* Li₂Sn₅ (No. 127), (100) surface, film thickness 5.1 Å: RPBE+D3 (remark: doubtful: it includes the strain energy of another functional's geometry) surface energy 0.57 J/m2
* cubic GaSb, (110) surface, film thickness 6.6 Å: PET-OMat-S+D3(BJ) (machine-learned potential) surface energy 0.68 J/m2
* ZrNb₂ (No. 69), (010) surface, film thickness 4.9 Å: revPBE (remark: doubtful: it includes the strain energy of another functional's geometry) surface energy 1.78 J/m2
* rock-salt ZnO, (001) surface, film thickness 10.7 Å: PET-OMat-S (machine-learned potential) surface energy 0.57 J/m2
* La₂Pd₄CdPb (No. 164), (10-10) surface, film thickness 12.1 Å: PBE (remark: doubtful: it includes the strain energy of another functional's geometry) surface energy 1.12 J/m2
* bcc Fe, (001) surface, film thickness 8.5 Å: r2SCAN (remark: doubtful: it includes the strain energy of another functional's geometry) surface energy 2.34 J/m2; vs lab value: Fe (bcc, Im-3m): mean surface energy 2.1 J/m²
* WGeSi (I4mm), (110) surface, 11.5 Å film: PBE surface energy 1.96 J/m2
* ordered Ga₀.₂Al₀.₈P (No. 44), (100) surface, film thickness 5.8 Å: LDA (remark: doubtful: it includes the strain energy of another functional's geometry) surface energy 1.16 J/m2
* wurtzite GaP (P63mc), (10-10) surface, 13.4 Å film: revPBE+D3 (remark: doubtful: it includes the strain energy of another functional's geometry) surface energy 0.92 J/m2; vs lab value: GaP (F-43m): surface energy 0.94 J/m² ((110) face, fracture energy, fracture experiments)
* Cu (Fm-3m), (111) surface, 10.3 Å film: LDA (remark: doubtful: it includes the strain energy of another functional's geometry) surface energy 1.83 J/m2; vs lab value: Cu (Fm-3m): mean surface energy 1.67 J/m² (solid-vapour, used for boundary data at 1065 C)
* NiAs-type AlAs (No. 194), (11-20) surface, film thickness 3.7 Å: PBE (remark: doubtful: it includes the strain energy of another functional's geometry) surface energy 0.18 J/m2
* rutile GeO₂ (No. 136), (110) surface, film thickness 6.3 Å: PBEsol+D3(BJ) (remark: doubtful: it includes the strain energy of another functional's geometry) surface energy 1.15 J/m2
* RuCuAl₄ (No. 97), (100) surface, film thickness 6.0 Å: PET-OMAD-S (machine-learned potential) surface energy 1.85 J/m2
* rutile-type SiO₂, (101) surface, film thickness 11.3 Å: rVV10 (remark: doubtful: it includes the strain energy of another functional's geometry) surface energy 2.15 J/m2; vs lab value: SiO2 (phase not stated): mean surface energy 0.307 J/m² (silica)
* Cu₃Zn₂ (No. 71), (001) surface, film thickness 13.3 Å: PBEsol (remark: doubtful: it includes the strain energy of another functional's geometry) surface energy 1.77 J/m2
* InGaO3 (R-3), (0001) surface, 19.1 Å film: PBE+D3(BJ) (remark: doubtful: it includes the strain energy of another functional's geometry) surface energy 1.36 J/m2
* beta-PtI₂ (No. 14), (001) surface, film thickness 10.2 Å: PBEsol surface energy 0.47 J/m2
* Ag (Fm-3m), (001) surface, 12.2 Å film: r2SCAN surface energy 0.99 J/m2; vs lab value: Ag (Fm-3m): mean surface energy 1.14 J/m²
* TiNbGe₂Si₂ (No. 5), (100) surface, film thickness 8.5 Å: PBEsol surface energy 1.90 J/m2
* GaAl2Sb3 (P3m1), (11-20) surface, 4.3 Å film: PBEsol surface energy 0.51 J/m2
* MgZnO2 (R3m), (11-20) surface, 6.5 Å film: PBEsol surface energy 1.23 J/m2
* CaZn₂Si₂ (No. 44), (100) surface, film thickness 6.1 Å: PBE surface energy 0.82 J/m2
* orthorhombic NiGe (No. 62), (100) surface, film thickness 10.8 Å: LDA (remark: doubtful: it includes the strain energy of another functional's geometry) surface energy 2.24 J/m2
* SrAg₂As₂ (No. 129), (100) surface, film thickness 6.6 Å: LDA (remark: doubtful: it includes the strain energy of another functional's geometry) surface energy 0.89 J/m2
* HfPtBi (No. 107), (110) surface, film thickness 4.8 Å: r2SCAN (remark: doubtful: it includes the strain energy of another functional's geometry) surface energy 1.06 J/m2
* Pb2SSe (R-3m), (11-20) surface, 4.3 Å film: PBE surface energy 0.17 J/m2
* Pb₃STe₂ (No. 139), (100) surface, film thickness 11.1 Å: MACE-MPA-0 (machine-learned potential) surface energy 0.24 J/m2
* La₂Sn (No. 194), (10-10) surface, film thickness 4.9 Å: PET-MAD-S 1.6 (machine-learned potential) surface energy 0.95 J/m2
* Ti (Fm-3m), (001) surface, 6.1 Å film: PBEsol surface energy 1.81 J/m2; vs lab value: Ti (P63/mmc): mean surface energy 1.7 J/m²
* TaTiRu2 (P4/mmm), (110) surface, 8.8 Å film: PET-OMAD-S (machine-learned potential) surface energy 2.38 J/m2
* MgCd2Te3 (Imm2), (010) surface, 6.9 Å film: PBEsol surface energy 0.30 J/m2
* ordered PtSe₀.₅Te₁.₅ (No. 8), (010) surface, film thickness 8.0 Å: PBE (remark: doubtful: it includes the strain energy of another functional's geometry) surface energy 0.72 J/m2